Calculated properties

At the ωB97M-V/C-PCM//B3LYP-D4 level, Si–N bond cleavage in the silicon nitride cluster model Si(NH2)2(OH)-NH2 by HF with HCl in aqueous solution (3 further explicit waters, etchant at 1 mol/L, its parts already together, associative path) (remark: this method missed its lab check; the change with temperature is unreliable; ωB97M-V's Si-N barriers are far below those from measured etch rates) shows a log10 of the Eyring rate constant per bond (s⁻¹) at 80 °C and 1 M preassociated etchant of 9.1.

At the r2SCAN-D4/SMD//B3LYP-D4 level, Si–N bond cleavage in Si(CH3)(NH2)2-NHSiH3 (SiCN cluster model) by HO2⁻ in aqueous solution with the anion's O–O bond left intact (3 further explicit waters, etchant at 1 mol/L, associative path) (remark: this method missed its lab check; the change with temperature is unreliable; ωB97M-V's Si-N barriers are far below those from measured etch rates) shows a per-bond log10 TST rate (rate in s⁻¹) for 1 M etchant at T = 80 °C of 2.5.

According to ωB97M-V/C-PCM//B3LYP-D4, the reaction of H3O⁺(aq) with the AlP model cluster AlCl2(H2O)-PH2 that hydrolyzes the Al–P bond (3 further explicit waters, etchant at 1 mol/L, hydrolysis) (remark: this method missed its lab check; the change with temperature is unreliable; the metal has fewer neighbors than in many solids, so may react far more easily than its film; the metal may hold too few waters; ωB97M-V's barriers on metals are below measured ones) has a per-bond log10 TST rate (rate in s⁻¹) for 1 M etchant at T = 80 °C of 5.2 and a per-bond log10 TST rate (rate in s⁻¹) for 1 M etchant at T = 160 °C of 4.6.

According to PBE0-D3(BJ)/SMD//B3LYP-D4, the aqueous cleavage of the Si-C bond of SiF3-CH2CH2SiH3 (a cluster model of SiC or SiCO) by HF (3 further explicit waters, etchant at 1 mol/L, associative path) (remark: this method missed its lab check; the change with temperature is unreliable) has a per-bond log10 TST rate (rate in s⁻¹) for 1 M etchant at T = 80 °C of -8.4.